Computed values

- In3 Nb13 (Amm2): r2SCAN per-atom electron population of the occupied Nb(4d) states 4.2, EF-referenced center of mass of the occupied Nb 4d partial DOS -1.81 eV, per-atom electron population of the occupied In(5s) states 1.0, EF-referenced center of mass of the occupied In 5s partial DOS -6.47 eV, per-atom electron population of the occupied In(5p) states 2.3, EF-referenced center of mass of the occupied In 5p partial DOS -2.89 eV
- Ir4Zn2GaGe (P4/mmm): r2SCAN per-atom electron population of the occupied Ga(4p) states 2.5, EF-referenced center of mass of the occupied Ga 4p partial DOS -5.14 eV, per-atom electron population of the occupied Ge(4s) states 1.4, EF-referenced center of mass of the occupied Ge 4s partial DOS -10.72 eV, per-atom electron population of the occupied Ge(4p) states 2.9, EF-referenced center of mass of the occupied Ge 4p partial DOS -5.73 eV
- Cu1 Dy1 Sb2 (P4/nmm): r2SCAN per-atom electron population of the occupied Sb(5p) states 3.6, EF-referenced center of mass of the occupied Sb 5p partial DOS -3.27 eV
- Al6 Ge1 W1 (Pm3̄): r2SCAN per-atom electron population of the occupied W(5d) states 5.5, EF-referenced center of mass of the occupied W 5d partial DOS -1.91 eV, per-atom electron population of the occupied Al(3p) states 2.0, EF-referenced center of mass of the occupied Al 3p partial DOS -4.27 eV, per-atom electron population of the occupied Ge(4s) states 1.4, EF-referenced center of mass of the occupied Ge 4s partial DOS -8.05 eV
- La1 Se6 Sn3 (P2₁/m): r2SCAN+rVV10 per-atom electron population of the occupied Se(4p) states 4.5, EF-referenced center of mass of the occupied Se 4p partial DOS -2.93 eV
- C₁₀H₆N₂O₄ (C2/c): r2SCAN+rVV10 per-atom electron population of the occupied C(2p) states 2.6, carbon 2p band centre (filled states only, valence band top at zero) -4.74 eV, per-atom electron population of the occupied H(1s) states 0.7, hydrogen 1s band centre (filled states only, valence band top at zero) -5.72 eV, per-atom electron population of the occupied O(2p) states 4.5, oxygen 2p band centre (filled states only, valence band top at zero) -3.21 eV
- In1 Mg1 O4 Rh1 (P4₁22): r2SCAN per-atom electron population of the occupied O(2p) states 5.0, oxygen 2p band centre (filled states only, valence band top at zero) -3.99 eV
- Cd1 Sb2 (P4₃2₁2): r2SCAN+rVV10 per-atom electron population of the occupied Cd(4d) states 10, cadmium 4d band centre (filled states only, valence band top at zero) -8.58 eV, per-atom electron population of the occupied Sb(5s) states 1.7, antimony 5s band centre (filled states only, valence band top at zero) -9.09 eV, per-atom electron population of the occupied Sb(5p) states 3.7, antimony 5p band centre (filled states only, valence band top at zero) -2.32 eV
- Ba2 N1 Pt1 Sb1 (P4/mmm): r2SCAN+rVV10 per-atom electron population of the occupied Sb(5p) states 4.4, EF-referenced center of mass of the occupied Sb 5p partial DOS -1.48 eV, per-atom electron population of the occupied N(2p) states 4.3, EF-referenced center of mass of the occupied N 2p partial DOS -4.51 eV
- Fe1 Ta8 (I4/mmm): r2SCAN per-atom electron population of the occupied Ta(5d) states 4.0, EF-referenced center of mass of the occupied Ta 5d partial DOS -1.88 eV, per-atom electron population of the occupied Fe(3d) states 6.8, EF-referenced center of mass of the occupied Fe 3d partial DOS -1.96 eV
- DyNi9In2 (P4/mbm): r2SCAN per-atom electron population of the occupied Dy(5d) states 2.3, EF-referenced center of mass of the occupied Dy 5d partial DOS -2.83 eV, per-atom electron population of the occupied Ni(3d) states 8.8, EF-referenced center of mass of the occupied Ni 3d partial DOS -2.12 eV, per-atom electron population of the occupied In(5s) states 1.2, EF-referenced center of mass of the occupied In 5s partial DOS -6.81 eV
- Cl6 K2 Na1 U1 (P2₁/c): r2SCAN+U per-atom electron population of the occupied K(3p) states 6.0, potassium 3p band centre (filled states only, valence band top at zero) -14.30 eV, per-atom electron population of the occupied U(6d) states 1.7, per-atom electron population of the occupied U(5f) states 3.2, uranium 5f band centre (filled states only, valence band top at zero) -0.09 eV, per-atom electron population of the occupied Cl(3p) states 5.6
- ordered Zr₀.₅Ti₁.₅InN (P3m1): r2SCAN per-atom electron population of the occupied Zr(4d) states 2.9, EF-referenced center of mass of the occupied Zr 4d partial DOS -2.56 eV, per-atom electron population of the occupied Ti(3d) states 2.7, EF-referenced center of mass of the occupied Ti 3d partial DOS -2.57 eV, per-atom electron population of the occupied In(5s) states 1.1, EF-referenced center of mass of the occupied In 5s partial DOS -5.87 eV
- Sc1 Se3 Y1 (Pnma): r2SCAN per-atom electron population of the occupied Y(4d) states 1.7, per-atom electron population of the occupied Sc(3d) states 1.6, per-atom electron population of the occupied Se(4p) states 4.7, selenium 4p band centre (filled states only, valence band top at zero) -2.36 eV
- In1 Ir2 Mg4 Sn1 (P6̄m2): r2SCAN per-atom electron population of the occupied Sn(5s) states 1.6, EF-referenced center of mass of the occupied Sn 5s partial DOS -8.03 eV, per-atom electron population of the occupied Sn(5p) states 3.3, EF-referenced center of mass of the occupied Sn 5p partial DOS -3.41 eV
- ordered Ba₀.₅Sr₀.₅AgSeF (P4mm): r2SCAN per-atom electron population of the occupied Ag(4d) states 9.9, silver 4d band centre (filled states only, valence band top at zero) -3.57 eV, per-atom electron population of the occupied Ba(5p) states 6.0, barium 5p band centre (filled states only, valence band top at zero) -12.42 eV, per-atom electron population of the occupied Se(4p) states 5.1, selenium 4p band centre (filled states only, valence band top at zero) -2.18 eV
- F7 Rb3 Sn1 (Cm): r2SCAN per-atom electron population of the occupied F(2p) states 5.7, fluorine 2p band centre (filled states only, valence band top at zero) -1.81 eV
- Ni2Pt3Ge (Cmmm): r2SCAN per-atom electron population of the occupied Ni(3d) states 8.8, EF-referenced center of mass of the occupied Ni 3d partial DOS -1.86 eV, per-atom electron population of the occupied Pt(5d) states 9.0, EF-referenced center of mass of the occupied Pt 5d partial DOS -3.84 eV, per-atom electron population of the occupied Ge(4s) states 1.5, EF-referenced center of mass of the occupied Ge 4s partial DOS -9.75 eV
- ScRuRhAl (F-43m): r2SCAN per-atom electron population of the occupied Sc(3d) states 1.8, EF-referenced center of mass of the occupied Sc 3d partial DOS -2.38 eV, per-atom electron population of the occupied Ru(4d) states 7.6, EF-referenced center of mass of the occupied Ru 4d partial DOS -1.75 eV, per-atom electron population of the occupied Rh(4d) states 8.4, EF-referenced center of mass of the occupied Rh 4d partial DOS -2.50 eV
- Ba3 In2 Pd4 (C2/m): r2SCAN per-atom electron population of the occupied Ba(5p) states 6.0, EF-referenced center of mass of the occupied Ba 5p partial DOS -13.97 eV, per-atom electron population of the occupied Pd(4d) states 9.5, EF-referenced center of mass of the occupied Pd 4d partial DOS -2.76 eV, per-atom electron population of the occupied In(5s) states 1.4, EF-referenced center of mass of the occupied In 5s partial DOS -5.63 eV
- C₁₈H₁₃Cl₂N₃OS (P1̄): r2SCAN+rVV10 per-atom electron population of the occupied N(2p) states 3.3, nitrogen 2p band centre (filled states only, valence band top at zero) -5.18 eV, per-atom electron population of the occupied S(3p) states 3.8, sulfur 3p band centre (filled states only, valence band top at zero) -4.45 eV, per-atom electron population of the occupied Cl(3p) states 5.1, chlorine 3p band centre (filled states only, valence band top at zero) -3.71 eV
- Ca3 La2 Mg4 (P3̄m1): r2SCAN per-atom electron population of the occupied La(5d) states 3.1, EF-referenced center of mass of the occupied La 5d partial DOS -1.00 eV, per-atom electron population of the occupied La(4f) states 0.1, EF-referenced center of mass of the occupied La 4f partial DOS -0.48 eV
- Li1 Pt6 W1 (P4/mmm): r2SCAN per-atom electron population of the occupied W(5d) states 4.8, EF-referenced center of mass of the occupied W 5d partial DOS -4.13 eV, per-atom electron population of the occupied Pt(5d) states 8.9, EF-referenced center of mass of the occupied Pt 5d partial DOS -3.77 eV
- C₅H₄N₂O₇U (P2₁/c): r2SCAN+rVV10 per-atom electron population of the occupied U(6d) states 1.7, uranium 6d band centre (filled states only, valence band top at zero) -3.19 eV, per-atom electron population of the occupied U(5f) states 2.6, uranium 5f band centre (filled states only, valence band top at zero) -1.46 eV, per-atom electron population of the occupied C(2p) states 2.4, carbon 2p band centre (filled states only, valence band top at zero) -4.86 eV